Calculations on a neutral O vacancy (next to 2 Ti and 1 V) in Ti4VO8 (C2/m) (26-atom cell, from the pure elements) with GAM (remark: doubtful: it includes the strain energy of another functional's geometry) yield a formation energy of 4.24 eV.

Calculations on a neutral missing O atom (v_O) in Ca6Sn2O (Fm-3m) (36-atom simulation cell, with respect to the elemental phases) with DFT (r2SCAN) yield a formation energy of 6.96 eV.

Calculations on a neutral missing Ni atom (v_Ni) in Fe7Pt3Ni2 (P2/m) (24-atom simulation cell, with respect to the elemental phases) with DFT (PBEsol) yield a formation energy of 2.14 eV.

With DFT (PBEsol), we obtain for a neutral Mg interstitial (Mg_i) in ordered Mg0.125Zn0.875S0.125Se0.875 (Cm) (32-atom simulation cell, with respect to the elemental phases) a formation energy of 1.63 eV.

Calculations on a neutral missing Ta atom (v_Ta) (11-fold site) in Ta5Al3 (Fmmm) (in the aluminum-rich limit, using a cell of 32 atoms) with DFT (PBEsol) yield a formation energy of 2.57 eV.

Calculations on a neutral missing Cu atom (v_Cu) in Ba2MgCu2 (P4/mbm) (40-atom simulation cell, with respect to the elemental phases) with hybrid DFT (HSE06) (remark: doubtful: it includes the strain energy of another functional's geometry) yield a formation energy of -0.01 eV.

Calculations on neutral antisite Ca on the Ba sublattice (Ca_Ba) in ordered Ba0.5Ca0.5Au (Fm-3m) (32-atom simulation cell, with respect to the elemental phases) with PET-MAD-S 1.6 (machine-learned potential) yield a formation energy of -0.06 eV.

Calculations on a neutral missing I atom (v_I) in LaF2I (R-3m) (32-atom simulation cell, with respect to the elemental phases) with r2SCAN+D3(BJ) yield a formation energy of 3.89 eV.

Calculations on neutral antisite Y on the Mg sublattice (Y_Mg) in Mg3Y (Pm-3m) (in the yttrium-rich limit, using a cell of 32 atoms) with DFT (PBEsol) yield a formation energy of 0.21 eV.

With HSE06+D3(BJ), we obtain for neutral antisite Se on the Sn sublattice (Se_Sn) (site 2 of 2) in TaSn3Se8 (P-3m1) (36-atom simulation cell, with respect to the elemental phases) (remark: doubtful: it includes the strain energy of another functional's geometry) a formation energy of 2.14 eV.

Calculations on a neutral missing Ag atom (v_Ag) in Sc3Pt2Ag3 (P31m) (24-atom simulation cell, with respect to the elemental phases) with PET-OMAD-S (machine-learned potential) yield a formation energy of 1.33 eV.

Calculations on a neutral Y vacancy in YCuSi (P4/nmm) (24-atom cell, from the pure elements) with r2SCAN+SOC yield a formation energy of 3.82 eV.